Calculated properties

compound & case & theory & remark & total electron ionization cross section at 100 eV [Å²] & total electron ionization cross section at 200 eV [Å²] & total electron ionization cross section at 500 eV [Å²] & total electron ionization cross section at 1000 eV [Å²] \\
\hline
gaseous ScCl2(OEt) & name: dichloro(ethoxo)scandium & binary-encounter-Bethe (BEB) theory on Hartree-Fock orbitals with an ωB97M-V threshold & not checked against measurements; Hartree-Fock's electronic state may differ from DFT's & 15.5 & 12.4 & 7.34 & 4.46 \\
gaseous WF6(NHMe2) & name: (dimethylamine)hexafluorotungsten & binary-encounter-Bethe (BEB) theory on Hartree-Fock orbitals with an ωB97M-V threshold & not checked against measurements; Hartree-Fock's electronic state may differ from DFT's & 15.6 & 14.1 & 9.22 & 5.84 \\
gaseous AsH2(NCO) & name: (isocyanato)arsine & binary-encounter-Bethe (BEB) theory on Hartree-Fock orbitals with an ωB97M-V threshold & not checked against measurements & 8.09 & 6.54 & 3.89 & 2.38 \\
gaseous POCl2 & name: dichlorooxophosphorus & binary-encounter-Bethe (BEB) theory on Hartree-Fock orbitals with an ωB97M-V threshold & not checked against measurements & 9.34 & 7.51 & 4.43 & 2.69 \\
gaseous NbO(OMe)3 & name: trimethoxooxoniobium & binary-encounter-Bethe (BEB) theory on Hartree-Fock orbitals with an ωB97M-V threshold & not checked against measurements; Hartree-Fock's electronic state may differ from DFT's & 17.4 & 14.6 & 9.01 & 5.56 \\
gaseous InFBr2 & name: dibromofluoroindium & binary-encounter-Bethe (BEB) theory on Hartree-Fock orbitals with an ωB97M-V threshold & not checked against measurements & 11.2 & 9.10 & 5.52 & 3.41 \\
gaseous TaO(OMe)3 & name: trimethoxooxotantalum & binary-encounter-Bethe (BEB) theory on Hartree-Fock orbitals with an ωB97M-V threshold & not checked against measurements; Hartree-Fock's electronic state may differ from DFT's & 17.4 & 14.6 & 8.99 & 5.55 \\
gaseous CFCl3 & name: trichlorofluoromethane & binary-encounter-Bethe (BEB) theory on Hartree-Fock orbitals with an ωB97M-V threshold & not checked against measurements & 10.8 & 8.77 & 5.23 & 3.19 \\
gaseous SiFClBrI & name: bromochlorofluoroiodosilane & binary-encounter-Bethe (BEB) theory on Hartree-Fock orbitals with an ωB97M-V threshold & not checked against measurements & 13.7 & 10.6 & 6.09 & 3.66 \\
gaseous OBr2 & name: oxygen dibromide & binary-encounter-Bethe (BEB) theory on Hartree-Fock orbitals with an ωB97M-V threshold & not checked against measurements & 8.59 & 6.72 & 3.90 & 2.35 \\
gaseous TiCl3(NCO) & name: trichloro(isocyanato)titanium & binary-encounter-Bethe (BEB) theory on Hartree-Fock orbitals with an ωB97M-V threshold & not checked against measurements; Hartree-Fock's electronic state may differ from DFT's & 15.1 & 12.3 & 7.34 & 4.48 \\
gaseous NbCl4(NCO) & name: tetrachloro(isocyanato)niobium & binary-encounter-Bethe (BEB) theory on Hartree-Fock orbitals with an ωB97M-V threshold & not checked against measurements; Hartree-Fock's electronic state may differ from DFT's & 18.7 & 15.0 & 8.92 & 5.43 \\
gaseous ScCl3(OMe2) & name: trichloro(dimethyl ether)scandium & binary-encounter-Bethe (BEB) theory on Hartree-Fock orbitals with an ωB97M-V threshold & not checked against measurements; Hartree-Fock's electronic state may differ from DFT's & 18.4 & 14.6 & 8.59 & 5.21 \\
gaseous InF2 & name: indium difluoride & binary-encounter-Bethe (BEB) theory on Hartree-Fock orbitals with an ωB97M-V threshold & not checked against measurements & 5.56 & 5.16 & 3.48 & 2.25 \\
gaseous ZrCl(OH)3 & name: chlorotrihydroxozirconium & binary-encounter-Bethe (BEB) theory on Hartree-Fock orbitals with an ωB97M-V threshold & not checked against measurements; Hartree-Fock's electronic state may differ from DFT's & 12.1 & 10.1 & 6.15 & 3.78 \\
gaseous PdF2 & name: palladium difluoride & binary-encounter-Bethe (BEB) theory on Hartree-Fock orbitals with an ωB97M-V threshold & not checked against measurements; Hartree-Fock's electronic state may differ from DFT's; a ground state's spin is unsure & 6.10 & 5.64 & 3.77 & 2.41 \\
gaseous TiH3(SH) & name: trihydrido(sulfanyl)titanium & binary-encounter-Bethe (BEB) theory on Hartree-Fock orbitals with an ωB97M-V threshold & not checked against measurements; Hartree-Fock's electronic state may differ from DFT's & 8.20 & 6.32 & 3.64 & 2.19 \\
gaseous TiEtCl3 & name: trichloro(ethyl)titanium & binary-encounter-Bethe (BEB) theory on Hartree-Fock orbitals with an ωB97M-V threshold & not checked against measurements; Hartree-Fock's electronic state may differ from DFT's & 16.7 & 13.2 & 7.74 & 4.68 \\
gaseous CrO2(OH)2 & name: dihydroxodioxochromium & binary-encounter-Bethe (BEB) theory on Hartree-Fock orbitals with an ωB97M-V threshold & not checked against measurements; its ionization threshold is unsure; Hartree-Fock's electronic state may differ from DFT's & 8.45 & 7.60 & 4.94 & 3.13 \\
gaseous GaH3(OMe2) & name: (dimethyl ether)trihydridogallium & binary-encounter-Bethe (BEB) theory on Hartree-Fock orbitals with an ωB97M-V threshold & not checked against measurements & 11.1 & 8.99 & 5.50 & 3.43 \\
gaseous TaClBr4 & name: tetrabromochlorotantalum & binary-encounter-Bethe (BEB) theory on Hartree-Fock orbitals with an ωB97M-V threshold & not checked against measurements; Hartree-Fock's electronic state may differ from DFT's & 20.6 & 15.6 & 8.88 & 5.31 \\
gaseous RhHCl2 & name: dichlorohydridorhodium & binary-encounter-Bethe (BEB) theory on Hartree-Fock orbitals with an ωB97M-V threshold & not checked against measurements; Hartree-Fock's electronic state may differ from DFT's; a ground state's spin is unsure & 10.6 & 8.49 & 5.05 & 3.08 \\
gaseous NbF5(PH3) & name: pentafluoro(phosphine)niobium & binary-encounter-Bethe (BEB) theory on Hartree-Fock orbitals with an ωB97M-V threshold & not checked against measurements; Hartree-Fock's electronic state may differ from DFT's & 11.5 & 10.4 & 6.74 & 4.27 \\
gaseous ZrO(OH)2 & name: dihydroxooxozirconium & binary-encounter-Bethe (BEB) theory on Hartree-Fock orbitals with an ωB97M-V threshold & not checked against measurements; Hartree-Fock's electronic state may differ from DFT's & 9.35 & 7.96 & 4.94 & 3.06 \\
gaseous CrBr4 & name: chromium tetrabromide & binary-encounter-Bethe (BEB) theory on Hartree-Fock orbitals with an ωB97M-V threshold & not checked against measurements; its ionization threshold is unsure; Hartree-Fock's electronic state may differ from DFT's & 16.8 & 12.9 & 7.43 & 4.47 \\
gaseous SiH(OH)3 & name: trihydroxysilane & binary-encounter-Bethe (BEB) theory on Hartree-Fock orbitals with an ωB97M-V threshold & not checked against measurements; its ionization threshold is unsure & 7.86 & 6.70 & 4.15 & 2.57 \\
gaseous InMeCl2 & name: dichloro(methyl)indium & binary-encounter-Bethe (BEB) theory on Hartree-Fock orbitals with an ωB97M-V threshold & not checked against measurements & 12.3 & 9.85 & 5.88 & 3.60 \\
gaseous BCl3(NCMe) & name: (acetonitrile)trichloroboron & binary-encounter-Bethe (BEB) theory on Hartree-Fock orbitals with an ωB97M-V threshold & not checked against measurements & 16.6 & 13.0 & 7.53 & 4.54 \\
gaseous WOF4(AsH3) & name: (arsine)tetrafluorooxotungsten & binary-encounter-Bethe (BEB) theory on Hartree-Fock orbitals with an ωB97M-V threshold & not checked against measurements; Hartree-Fock's electronic state may differ from DFT's & 12.2 & 10.7 & 6.90 & 4.35 \\
gaseous Zr(NCO)(OMe)3 & name: (isocyanato)trimethoxozirconium & binary-encounter-Bethe (BEB) theory on Hartree-Fock orbitals with an ωB97M-V threshold & not checked against measurements; Hartree-Fock's electronic state may differ from DFT's & 20.3 & 17.0 & 10.4 & 6.45 \\
gaseous SiF3(O2CH) & name: trifluoro(formato)silane & binary-encounter-Bethe (BEB) theory on Hartree-Fock orbitals with an ωB97M-V threshold & not checked against measurements & 8.70 & 7.99 & 5.26 & 3.34 \\
gaseous NiCl2(thf) & name: dichloro(tetrahydrofuran)nickel & binary-encounter-Bethe (BEB) theory on Hartree-Fock orbitals with an ωB97M-V threshold & not checked against measurements; Hartree-Fock's electronic state may differ from DFT's & 19.0 & 15.6 & 9.53 & 5.89 \\